crystal, system, theory, remark, "segregation energy at the most stable site, relative to a substitutional site in bulk Ru (negative = favorable segregation) [eV]"
hcp-Ru STGB (11-21)[1-100] with Mg solute, areal solute density 1/0.84 nm⁻², r²SCAN, this method missed its lab check, -0.61